Crystal  Symmetry  Functional  E_f [eV per atom]
Pd5Bi  Cmme, orthorhombic  HSE06  -0.35